Simulation summary

Ga2Al2NP3 (R3m), (11-20) surface, 3.7 Å film by SevenNet-0+D3(BJ) (machine-learned potential) → surface energy per unit area 0.7 J/m²
BiInS<sub>3</sub> (#62), (001) surface plane, 19.5 Å film by WC (remark: doubtful: it includes the strain energy of another functional's geometry) → surface energy per unit area 0.1 J/m²
MgZrAg (P4/nmm), (100) surface, 11.5 Å film by rMS-RPBEl (remark: doubtful: it includes the strain energy of another functional's geometry) → surface energy per unit area 1.3 J/m²
Sc<sub>4</sub>ZrPd<sub>5</sub> (#123), (110) surface plane, 9.1 Å film by GGA-PBEsol → surface energy per unit area 1.3 J/m²
Nb<sub>7</sub>Ru (#139), (100) surface plane, 9.1 Å film by r2SCAN meta-GGA → surface energy per unit area 2.4 J/m²
NiAuSn<sub>6</sub> (#148), (10-10) surface plane, 5.5 Å film by PET-OMat-S (machine-learned potential) → surface energy per unit area 0.4 J/m²
BeHg<sub>4</sub>Te<sub>5</sub> (#8), (010) surface plane, 4.5 Å film by r2SCAN meta-GGA → surface energy per unit area 0.1 J/m²
ScHf4Rh5 (P4/mmm), (110) surface, 6.9 Å film by HISS (remark: doubtful: it includes the strain energy of another functional's geometry) → surface energy per unit area 1.6 J/m²
ScVFe<sub>2</sub> (#123), (110) surface plane, 8.2 Å film by WC (remark: doubtful: it includes the strain energy of another functional's geometry) → surface energy per unit area 2.4 J/m²
vacancy-ordered double perovskite potassium hexachlorotitanate (#225), (111) surface plane, 11.2 Å film by TM (remark: doubtful: it includes the strain energy of another functional's geometry) → surface energy per unit area 0.1 J/m²
BaCa<sub>3</sub>Pd (#107), (100) surface plane, 11.4 Å film by GGA-PBEsol → surface energy per unit area 0.5 J/m²
MgGa<sub>2</sub>Al<sub>2</sub> (#139), (100) surface plane, 10.3 Å film by r2SCAN+SOC → surface energy per unit area 0.8 J/m²
hexagonal sodium phosphide, (10-10) surface plane, 4.3 Å film by DFT-LDA (remark: doubtful: it includes the strain energy of another functional's geometry) → surface energy per unit area 0.5 J/m²
Mg<sub>3</sub>Zr<sub>4</sub> (#139), (101) surface plane, 9.1 Å film by EAM (force field) → surface energy per unit area 1.3 J/m²
ZnReF<sub>6</sub> (#148), (11-20) surface plane, 7.8 Å film by HSE06 hybrid DFT → surface energy per unit area 0.7 J/m²
La<sub>3</sub>As<sub>2</sub>S (#164), (11-20) surface plane, 12.8 Å film by r2SCAN+SOC (remark: doubtful: it includes the strain energy of another functional's geometry) → surface energy per unit area 1.2 J/m²
TaPt<sub>2</sub> (#139), (110) surface plane, 4.8 Å film by AM05 (remark: doubtful: it includes the strain energy of another functional's geometry) → surface energy per unit area 2.2 J/m²
TaAl (#194), (11-20) surface plane, 8.7 Å film by HSE06 hybrid DFT (remark: doubtful: it includes the strain energy of another functional's geometry) → surface energy per unit area 2.3 J/m²
Sc<sub>4</sub>InGeC<sub>2</sub> (#187), (11-20) surface plane, 6.6 Å film by DFT-LDA (remark: doubtful: it includes the strain energy of another functional's geometry) → surface energy per unit area 1.5 J/m²
Mg3PdAu (Cmcm), (010) surface, 7.9 Å film by r2SCAN meta-GGA → surface energy per unit area 0.7 J/m²
Ni<sub>3</sub>GeSi (#187), (11-20) surface plane, 7.6 Å film by vdW-DF (remark: doubtful: it includes the strain energy of another functional's geometry) → surface energy per unit area 1.4 J/m²
Ag<sub>3</sub>ZnIn<sub>8</sub> (#221), (111) surface plane, 11.3 Å film by GGA-PBEsol → surface energy per unit area 0.6 J/m²
Nb<sub>2</sub>VWC<sub>3</sub> (#160), (11-20) surface plane, 6.1 Å film by PET-MAD-S 1.6 (machine-learned potential) → surface energy per unit area 3.0 J/m²
Co<sub>2</sub>PdNi (#119), (100) surface plane, 7.3 Å film by GGA-PBEsol → surface energy per unit area 2.5 J/m²